Al12Ir3Rh [Imm2] was studied in PBEsol, where its ΔEf equals -0.65 eV atom⁻¹.

Within r2SCAN, the CoFeNiPt(100) surface [I-4m2] (t_film = 7.3 Å) is found to have a mean nearest-neighbour (NN) spacing of 2.485 Å, a film thickness measured between the outermost atomic centers of 5.532 Å and a shortest interatomic distance of 2.429 Å.

the BiK2Na(10-10) surface [P63/mmc] (t_film = 9.8 Å) was studied in MS0, where its EA equals 2.32 eV.

Within PBEsol, the Cu2Mg4Y(10-11) surface [R-3m] (t_film = 4.1 Å) is found to have a surface energy of 1.05 J m⁻².

A Gd_V center (9-fold site) in β-divanadium pentoxide (1 out of 8) was studied in r2SCAN+D3(BJ), where its total magnetic moment per cell equals 7 μB and its highest spin magnetic moment among all atomic sites equals 6.913 μB.

Within HSE06, a S_N center in Ba3FeN3 [P63/m] (1 out of 12) (remark: doubtful: the run may have ended in a false, metastable or unconverged electronic or spin state) is found to have a N(E) within ~0.4 eV of EF of 0.091 states/eV per atom, a spin polarization near the Fermi level of -10.87 % and a highest spin magnetic moment among all atomic sites of 1.838 μB.

Within HSE06, wolframite-type ferric niobate is found to have a calculated max. energy gap near EF of 3.207 eV, a calculated E_LUMO − E_HOMO of 3.207 eV and a highest spin magnetic moment among all atomic sites of 4.239 μB. Experiment gives FeNbO4 (P2/c) an optical gap of 2.04 eV (monoclinic, powder, diffuse reflectance).

A (311) slab of gold dialuminide (ca. 13 Å thick, outermost aluminum exchanged for indium) was studied in HSE06, where its N(E) within ~0.2 eV of EF equals 0.392 states/eV per atom.